First-principles data

* MgTaVCoIr2Sb3 [Pna21]: r²SCAN mean atomic volume 18 Å³/atom
* Hf3Be2C4 [R-3m]: r²SCAN line resistivity at 8 nm linewidth and 300 K (square cross-section, r2SCAN) 45.2 μΩ·cm
* ScRuNOF6 [Ima2]: optB86b-vdW mean atomic volume 16 Å³/atom
* Li5Al4 [P-3m1], (0001)-oriented surface: r²SCAN γ_surf 0.7 J m⁻²
* B2 ZrCo [Pm-3m]: r²SCAN root mean square Fermi velocity 5.64 10⁵ m/s, ħω_p,a 5.11 eV, unscreened plasma frequency along b 5.11 eV, c-axis plasma frequency 5.11 eV
* SnGeBr8 [F-43m], carriers: electrons: a thermal average over PBEsol's bands (fitted to HSE06's) HSE06 conductivity effective mass of electrons 0.408 m_0
* WTe3O12 [R-3], temperature: 300: Boltzmann equation in the hybrid HSE06 HSE06 lattice thermal conductivity κ_lat at room temperature, averaged over x, y and z 28.8 W/mK, phonon thermal conductivity κph in the direction where it is lowest, from the Boltzmann equation with HSE06 at room temperature 24.74 W/mK, ratio of largest to smallest principal lattice thermal conductivity at room temperature from the phonon Boltzmann equation at the HSE06 level 1.50, average phonon linewidth-to-frequency ratio at room temperature from the Boltzmann transport equation with HSE06 1.00 %, HSE06 BTE fraction of phonon thermal conductivity arising from intermode tunneling at room temperature 2.00 %
* Cu2ZnSiTe4 [I-4], temperature: 600, bands: hse06, carriers: holes, doping: 19: AMSET without the carriers' screening of phonons (r²SCAN's bands fitted to HSE06's, with spin-orbit coupling) p-type carrier mobility at 600 K computed with AMSET 106 cm²/(V s), AMSET hole mobility along the second-best axis at 600 K 100 cm²/(V s), Fröhlich scattering fraction for holes in the impurity-free crystal at 600 K 90 %, hole POP scattering rate at 600 K (undoped crystal) 30.5 per ps, AMSET carrier mobility at a p-type doping level of 10¹⁹ cm⁻³ and T = 600 K 72 cm²/(V s), p-type conductivity at p = 10¹⁹ cm⁻³ and 600 K (AMSET) 116 S/cm
* LiPd2Be15 [P-6m2], (0001)-oriented surface: r²SCAN γ_surf 2.1 J m⁻²
* Zn2Ga2O5 [Cm]: r²SCAN mass per unit volume 4.87 g/cm^3, formation energy with respect to competing phases 111 meV atom⁻¹, atomisation energy per atom 4.35 eV per atom
* Cs2GeCl3F [Pnma], (010)-oriented surface: r²SCAN γ_surf 0.1 J m⁻²
* Nd3GeS2 [Immm]: r²SCAN, for the best-conducting or the mean polarisation (remark: above a zero of ε1 at 1.13 eV that is too damped to count) lowest plasmon excitation energy (polarization-averaged or polarized along the best-conducting direction) 13.68 eV
* BeB2O4 [P21/c]: DD-r²SCANH theoretical energy gap 12.2 eV
* NaSiB3 [Pnma], temperature: 300, bands: hse06, carriers: electrons, doping: 19: perturbation theory (r²SCAN) ε∞ (AMSET input) 10.3
* KTlGa2Te3 [P2/m]: r²SCAN+rVV10 mean atomic volume 33 Å³/atom
* CsInI2 [Pnma]: r²SCAN+rVV10 shear modulus G 7 GPa, elastic modulus 17 GPa
* SnV2O7 [Pa-3]: r²SCAN bulk modulus 67 GPa
* Er2Mo2O7 [P21]: r²SCAN+U bulk modulus 159 GPa
* Mg2SeS [R-3m]: HSE minimum vertical separation between the two lowest conduction bands near the CBM (HSE06, up to 5 eV) 0.89 eV, limited electron density-of-states effective mass (HSE06) 1.32 m_0
* ScCu3Al2 [P63/mmc]: r²SCAN net spin moment 0.0 μ_B/atom
* Ca2MgSiTe [P4/nmm], temperature: 300: Boltzmann equation in r²SCAN r2SCAN BTE lattice thermal conductivity at room temperature, averaged over x, y and z 3.60 W/mK, r2SCAN phonon thermal conductivity κph in the direction of poorest heat conduction at room temperature 1.94 W/mK, lattice thermal conductivity anisotropy κ_max/κ_min at room temperature (r2SCAN) 2.3, average frequency-normalised phonon broadening at room temperature at the r2SCAN level 1.9 %, relative coherence contribution to the lattice thermal conductivity at room temperature (BTE, r2SCAN) 3.80 %
* NaCaI3 [Fddd]: r²SCAN shear modulus G 7 GPa, elastic modulus 18 GPa
* Al3CrZr24N32 [I4/mmm]: r²SCAN, for the best-conducting or the mean polarisation lowest plasmon excitation energy (polarization-averaged or polarized along the best-conducting direction) 1.94 eV
* SiPO3N [P1]: r²SCAN mass per unit volume 2.47 g/cm^3, formation energy with respect to competing phases 57 meV atom⁻¹, atomisation energy per atom 5.66 eV per atom